DFT results

| Crystal | Space group | System | Method | Remark | Result |
|---|---|---|---|---|---|
| Bi2S3 | - | sheet | DFT (PBEsol) | - | frequency of the lowest Γ-point optical mode (negative values denote imaginary frequencies) 42.36 cm^-1 |
| trigonal ordered Sn0.25Ge0.75 | No. 164 | under biaxial strain of +1.5% in the (0001) plane | DFT (PBE) | - | frequency of the lowest Γ-point optical mode (negative values denote imaginary frequencies) 37.44 cm^-1 |
| ordered InSe0.5S0.5 | - | 2D sheet, biaxially strained in plane by -2% | DFT (PBE) | - | frequency of the lowest Γ-point optical mode (negative values denote imaginary frequencies) 39.77 cm^-1 |
| CuPt-ordered In2PAs | R3m | -1% biaxial strain in the (0001) plane | GFN1-xTB (tight binding) | - | frequency of the lowest Γ-point optical mode (negative values denote imaginary frequencies) 27.25 cm^-1 |
| SnSi2 | I-4m2 | +1.6% biaxial strain in the (110) plane | DFT (PBEsol) | - | frequency of the lowest Γ-point optical mode (negative values denote imaginary frequencies) 62.45 cm^-1 |
| tetragonal Co2ZrSi2 | No. 139 | -0.75% [110] uniaxial strain | DFT (PBEsol) | - | frequency of the lowest Γ-point optical mode (negative values denote imaginary frequencies) 173.6 cm^-1 |
| trigonal HfSi5C6 | No. 156 | - | GFN1-xTB (tight binding) | - | frequency of the lowest Γ-point optical mode (negative values denote imaginary frequencies) 47.47 cm^-1 |
| monoclinic SeS2 | No. 5 | under biaxial strain of -1% in the (010) plane | PBE+D3(BJ) | - | frequency of the lowest Γ-point optical mode (negative values denote imaginary frequencies) 77.20 cm^-1; mean clamped-ion dielectric constant 8.834 |
| WGe2 | I4/mmm | at 1.5 GPa | r2SCAN meta-GGA | - | frequency of the lowest Γ-point optical mode (negative values denote imaginary frequencies) 171.0 cm^-1 |
| hexagonal Ti2AlAs3 | No. 187 | - | PET-OMat-S (machine-learned potential) | - | frequency of the lowest Γ-point optical mode (negative values denote imaginary frequencies) 85.24 cm^-1 |
| tetragonal ordered Zn0.5Hg0.5S | No. 115 | -0.75% [100] uniaxial strain | DFT (PBEsol) | - | frequency of the lowest Γ-point optical mode (negative values denote imaginary frequencies) 40.81 cm^-1 |
| monoclinic In3Sn | No. 12 | - | PET-OMAD-S (machine-learned potential) | doubtful | frequency of the lowest Γ-point optical mode (negative values denote imaginary frequencies) 26.71 cm^-1 |
| orthorhombic Pb2MgSSe2 | No. 71 | - | MACE-MPA-0 (machine-learned potential) | - | frequency of the lowest Γ-point optical mode (negative values denote imaginary frequencies) -149.4 cm^-1 |
| Ta5Mo3 | R32 | - | EAM (force field) | - | frequency of the lowest Γ-point optical mode (negative values denote imaginary frequencies) 80.19 cm^-1 |
| trigonal TaSi5C6 | No. 156 | - | PET-OMat-S (machine-learned potential) | - | frequency of the lowest Γ-point optical mode (negative values denote imaginary frequencies) 72.76 cm^-1 |
| AlB6As7 | Fmm2 | - | GFN1-xTB (tight binding) | - | frequency of the lowest Γ-point optical mode (negative values denote imaginary frequencies) -226.4 cm^-1 |